Computed values

Li2HgBi [F-43m] was studied in WC, where its density of states within about 0.2 eV of the Fermi level equals 0.596 states/eV per atom and its mean Fermi velocity equals 5.115 10⁵ m/s.